Simulation summary

[rVV10] PtZnSi (F-43m): density of states N(E) averaged over approximately EF ± 0.2 eV = 0.393 states/eV per atom, average Fermi velocity = 10.02 10⁵ m/s
[GGA-PBE] HfNb3WC5 (R3m): density of states N(E) averaged over approximately EF ± 0.2 eV = 0.307 states/eV per atom
[r²SCAN] SnGa (Aem2): density of states N(E) averaged over approximately EF ± 0.2 eV = 0.373 states/eV per atom
[PW91] ZrSeTe, sheet, on the lattice of MoSeTe: density of states N(E) averaged over approximately EF ± 0.2 eV = 1.049 states/eV per atom
[WC] TaNiGe2Si2 (C2), at p = 5 GPa: density of states N(E) averaged over approximately EF ± 0.2 eV = 0.624 states/eV per atom
[GGA-PBE] WMoN2 (Pmc2_1), (100)-plane biaxial strain: -1.5%: density of states N(E) averaged over approximately EF ± 0.2 eV = 0.360 states/eV per atom
[TPSS] TiMoN2 (P-6m2), -1.5% biaxial strain in (0001), no Poisson relaxation: density of states N(E) averaged over approximately EF ± 0.2 eV = 0.499 states/eV per atom
[WC] LiAg2Sn (Fm-3m), on the lattice of LiPd2Sn: density of states N(E) averaged over approximately EF ± 0.2 eV = 0.202 states/eV per atom, average Fermi velocity = 13.22 10⁵ m/s
[PBE+D3] BaCuSnSe4 (I4mm): density of states N(E) averaged over approximately EF ± 0.2 eV = 0.600 states/eV per atom
[optB86b-vdW] MgY2NiCd (Cmmm): density of states N(E) averaged over approximately EF ± 0.2 eV = 0.841 states/eV per atom
[LDA] C15 CaPt2 (Fd-3m): density of states N(E) averaged over approximately EF ± 0.2 eV = 0.722 states/eV per atom
[WC+SOC] NbP (P-6m2): density of states N(E) averaged over approximately EF ± 0.2 eV = 0.312 states/eV per atom, average Fermi velocity = 2.970 10⁵ m/s
[vdW-DF-cx] Fe5Co2PdNi2 (P4/mmm), at 2 GPa: density of states N(E) averaged over approximately EF ± 0.2 eV = 1.173 states/eV per atom, spin polarization near the Fermi level = -74.96 %, largest single-site spin moment (m_max) = 2.850 μB
[GGA-PBE] YTaP2Cl2 (R-3m), at p = 6 GPa: density of states N(E) averaged over approximately EF ± 0.2 eV = 0.487 states/eV per atom
[r²SCAN] Co2Pd (P-3m1), (0001)-plane biaxial strain: -3%: density of states N(E) averaged over approximately EF ± 0.2 eV = 0.762 states/eV per atom, average Fermi velocity = 4.187 10⁵ m/s, spin polarization near the Fermi level = -59.94 %, largest single-site spin moment (m_max) = 1.995 μB, E_strained − E_unstrained = 32.86 meV atom⁻¹, average in-plane stress (σxx + σyy)/2 (tensile > 0) = -15.07 GPa
[GGA-PBEsol] TiPdGe (P-62m), (0001)-plane biaxial strain: -3%: density of states N(E) averaged over approximately EF ± 0.2 eV = 0.580 states/eV per atom, E_strained − E_unstrained = 20.00 meV atom⁻¹, average in-plane stress (σxx + σyy)/2 (tensile > 0) = -7.521 GPa
[GGA-PBEsol] SrNb2C2 (P2/m), -3% biaxial strain in the (001) plane, other dimensions held: density of states N(E) averaged over approximately EF ± 0.2 eV = 0.630 states/eV per atom, E_strained − E_unstrained = 25.71 meV atom⁻¹, average in-plane stress (σxx + σyy)/2 (tensile > 0) = -8.321 GPa
[GGA-PBE] AuCdSb (F-43m), -1.2% uniaxial strain along [001]: density of states N(E) averaged over approximately EF ± 0.2 eV = 0.304 states/eV per atom, average Fermi velocity = 8.862 10⁵ m/s, E_strained − E_unstrained = 0.360 meV atom⁻¹, axial stress under uniaxial loading (tensile positive) = -0.398 GPa
[GGA-PBEsol] CoNi3Ge2Si2 (Pm), (001)-plane biaxial strain: +1%: density of states N(E) averaged over approximately EF ± 0.2 eV = 0.288 states/eV per atom, E_strained − E_unstrained = 2.182 meV atom⁻¹, average in-plane stress (σxx + σyy)/2 (tensile > 0) = 2.792 GPa
[GGA-PBE] CeZr (R-3m), (0001)-plane biaxial strain: +1.5%: density of states N(E) averaged over approximately EF ± 0.2 eV = 2.611 states/eV per atom, average Fermi velocity = 2.408 10⁵ m/s, E_strained − E_unstrained = 3.410 meV atom⁻¹, average in-plane stress (σxx + σyy)/2 (tensile > 0) = 1.676 GPa
[GGA-PBE] A15 V3Ga, +2% biaxial strain in (001), no Poisson relaxation: density of states N(E) averaged over approximately EF ± 0.2 eV = 1.880 states/eV per atom, spin polarization near the Fermi level = -3.86 %, largest single-site spin moment (m_max) = 0.115 μB, average in-plane stress (σxx + σyy)/2 (tensile > 0) = 6.522 GPa
[r²SCAN] SrCaNb2O6 (Fm-3m): density of states N(E) averaged over approximately EF ± 0.2 eV = 0.242 states/eV per atom
[r2SCAN+rVV10] FeSe (P63mc): density of states N(E) averaged over approximately EF ± 0.2 eV = 0.901 states/eV per atom, average Fermi velocity = 3.054 10⁵ m/s, spin polarization near the Fermi level = -38.70 %, largest single-site spin moment (m_max) = 2.703 μB
[MS2] L12 Ni3Mn (Pm-3m): density of states N(E) averaged over approximately EF ± 0.2 eV = 0.474 states/eV per atom, average Fermi velocity = 4.552 10⁵ m/s, spin polarization near the Fermi level = 13.66 %, largest single-site spin moment (m_max) = 3.455 μB [observed: ordered moment = 3.15 μB (for Mn, atomically ordered alloy, approximate value)]